gas-phase dissociative ionization e⁻ + YCl2(OtBu) → YCl2⁺ + OtBu + 2 e⁻; CCSD(T)//ωB97X-D3(BJ) (remark: not checked against measurements); minimum energy thermochemically required for the reaction at 0 K: 11.95 eV
the reaction Si2H6* + Cl* → SiH3SiH2* + HCl* on Ni/Si-terminated NiSi(111) precovered with 6.9 Cl per nm², 1.16 nm² cell; harmonic transition-state theory on rev-vdW-DF2 (remark: this method missed its lab check on clean surfaces' barriers; the layer rearranges into a higher form than its reference, and a lower one may exist; the surface itself rearranges); log10 of the forward rate constant in s⁻¹ at 200 °C, per site at unit coverages: 0.8; log10 of the forward rate constant in s⁻¹ at 300 °C, per site at unit coverages: 2.8; log10 of the forward rate constant in s⁻¹ at 400 °C, per site at unit coverages: 4.2
monoclinic gallium oxide, (Mg(Ga)–Zn(Ga)) defect complex, most stable configuration of each charge state; r2SCAN (remark: the spin is unsure; the supercell may bias an open shell's anisotropy; not checked against measurements); slope of the defect formation energy versus biaxial strain in the (001) plane (tensile positive) for charge state 0: -175 meV/%; slope of defect formation energy vs. axial tensile strain, uniaxial stress in the [100] direction, q = 0: -80 meV/%
α-cristobalite SiO2(101) with a single-silanol density of 4.9 nm⁻², band of the Si-O stretch of OH bonded to Hf and Si (one mode per cell) at the reacting site after the step O-HfCl3* + NH3 → O-HfCl2(NH2)* + HCl (earlier: HfCl4 binds at O-H and loses Cl as HCl), in-plane cell area of 1.6 nm²; PBEsol (remark: another conformer than in r2SCAN+rVV10; the product may have lower forms); mean length of the bonds involved in the stretch: 1.680 Å
(100) LiF surface, reaction Li* + F* + CH3SH(g) → Li vacancy + Li(SCH3)(g) + HF(g) at a top Li atom (originally bonded to 5 F), surface area of 1.18 nm² per cell; r²SCAN+rVV10 (remark: this method missed its lab check on which materials etch); overall ΔE per removed atom: 4.97 eV
beta-silicon nitride, (O(i)–O(i)) defect complex, spin magnetic moments of 0 and 1 μB in charge states 0 and -1, respectively, metastable in charge state 0; r2SCAN (remark: from an extrapolated curve; such barriers missed their lab check, and real ones can be far lower); Marcus barrier height for electron trapping at the defect with charge 0: 2.05 eV; hole capture barrier Eb (classical, CCD, initial charge state q = -1): 0.00 eV; Eb (Marcus), hole capture, q = -1: 0.00 eV
the aqueous cleavage of the Ti-N bond of TiF3-NH2 (a cluster model of the oxidised surface of a nitride of Ti) by H2O2 (keeping its O-O bond), 3 further explicit waters, etchant at 1 mol/L, a path on which the metal first binds the new group; LC-ωPBE-D3(BJ)/SMD//B3LYP-D4 (remark: this method missed its lab check; includes the metal's uptake of water; the metal may hold too few waters); relative Gibbs energy of the pre-reactive complex (25 °C, separated reactants as zero): -95.9 kJ mol⁻¹; relative Gibbs energy of intermediate 1 (bond intact, new group other than H2O on the metal center, 25 °C, separated reactants = 0): -86.3 kJ mol⁻¹; Gibbs free energy of TS2 (3 H transfers) relative to the separated reactants at 25 °C: -66.4 kJ mol⁻¹; ΔG(separated reactants → Int2) at 25 °C, with the bond still intact and a new ligand other than water on the metal: -109.0 kJ mol⁻¹; Gibbs free energy of TS3 (Ti-N bond cleavage and H transfer) relative to the separated reactants at 25 °C: -65.0 kJ mol⁻¹; ΔGPC relative to isolated reactants (T = 25 °C): -131.5 kJ mol⁻¹
ALD surface step (CH3)3CNH2* + O* → CH3C(CH2)(CH3)NH2* + OH* on Mo(110) with 10.7 nm⁻² of preadsorbed O, in-plane cell area 1.12 nm²; optB88-vdW//rev-vdW-DF2 (remark: the same calculation in rev-vdW-DF2 missed its lab check on clean surfaces' barriers; the layer has a lower arrangement that the search missed; the layer rearranges into a higher form than its reference, and a lower one may exist); ETS − EIS, with the reactants adsorbed separately as the initial state: 1.64 eV; change in transition-state energy from the clean surface, with both energies relative to the gas: 0.46 eV
TiO2(001) (anatase, hydroxylated, terminal OH at 4.7 nm⁻²), C atom (in C9H24N3Ti; bonded to 3 H and C; one of 3 alike) of the adsorbed product of the step O-H* + Ti(NEtMe)4 → O-Ti(NEtMe)3* + HNEtMe, adsorbate coverage of 0.78 per nm²; r²SCAN ΔSCF on r²SCAN+rVV10 geometries (remark: its lab check passed, but had no case like this; the real surface's full reconstruction is left out; the product may have lower forms); C 1s binding energy (referenced to the vacuum level of the adsorbate-free surface, calibrated to one measured line): 289.80 eV
Zn on Hf's site near the interface of amorphous HfO2 on amorphous In3GaZn2O8, 0.1 Å into the amorphous In3GaZn2O8 from interface 1, at a site bonded to 6 O; HSE06 (remark: one site in one model); total spin magnetic moment (q = 0): 0.00 μB; distance from the Zn atom to its nearest bonded neighbor, O, in the 0 charge state: 1.991 Å; IAO charge on the zinc atom (q = 0): 1.52 e
pristine Cu(111), Ga atom (bonded to 3 Cu of the surface) of reacted GaI3 (split into GaI (on Cu) and 2 × I (on Cu)), adsorbate coverage of 1.14 per nm²; RPBE ΔSCF on r²SCAN+rVV10 geometries (remark: not checked against measurements; other products may be lower); XPS chemical shift of Ga 2p3/2 vs. Ga bonded to 3 I in GaI3(g) (adsorbate-free surface work function added): -3.66 eV
a single Al adatom on Ru(0001) under 3% of biaxial compression; RPBE (remark: the same calculation in r2SCAN+rVV10 missed its lab check on metal adatoms); energy of adsorption from the free atom (negative for stable adsorption): -3.497 eV
a-In–Ga–Zn–O with cation ratio In:Ga:Zn = 10:1:1, O atom (bonded to 3 In at 2.02 to 2.11 Å), sample 5, generated by quenching, no defect introduced; r²SCAN with semicore states (remark: such values missed their lab check; a learned potential made the glass); ¹⁷O C_Q: 5.04 MHz
a-In–Ga–Zn–O with cation ratio In:Ga:Zn = 3:2:1, O atom (bonded to 1 In and 3 Ga; to 3 Ga without the defect; 2.62 Å from the defect) at an O vacancy holding two H (charge +2; as one H on metal and a hydroxyl; the missing O was bonded to 2 In, 1 Ga and 1 Zn; nearest metals Zn at 1.8 Å, Ga at 1.9 Å, In at 2.8 Å, In at 2.8 Å and In at 3.2 Å); r2SCAN (remark: not checked against measurements; a learned potential made the glass; without the cell's charged background, about 0.2 eV higher per unit of positive charge; with the core hole its sign may differ); O 1s binding energy shift in the initial-state approximation, relative to the O mean in the pristine film: 0.51 eV; O 1s binding energy shift without final-state effects, relative to the same atom in the absence of the defect: 0.24 eV
clean α-Al2O3(0001) surface, band of the antisymmetric deformation of CH3 bonded to Si (the lower in wavenumber of 2 such; 5 modes per cell) at the reacting site after the step SiMe3Cl → SiMe3* + Cl*, in-plane cell area of 1.4 nm²; r²SCAN+rVV10 (remark: such values missed their lab check in r2SCAN+rVV10; other bonds also changed, which the equation doesn't show; the product may have lower forms); harmonic vibrational frequency of the band's lowest mode: 1413 cm^-1; highest harmonic frequency in the band: 1454 cm^-1; harmonic frequency (E ⊥ surface): 1440 cm^-1; harmonic frequency ω as probed by a surface-parallel IR field: 1432 cm^-1
a-InZnO (In:Zn = 2:1), O atom (bonded to 4 In; 3.27 Å from the defect) at an O vacancy with one H 4.4 Å away (charge -1; as H on metal; the missing O was bonded to 2 In and 2 Zn; the metals nearest to the vacant site are In at 1.8 Å, In at 2.0 Å, Zn at 2.2 Å, Zn at 3.2 Å and In at 3.5 Å); HSE06 on r²SCAN geometries (remark: such values missed their lab check; a learned potential made the glass; the structure isn't a minimum in HSE06; it may ionize in a larger cell; metals trap two of the electrons, and in HSE06 such forms are almost never as stable as charge +1); ¹⁷O C_Q: 1.61 MHz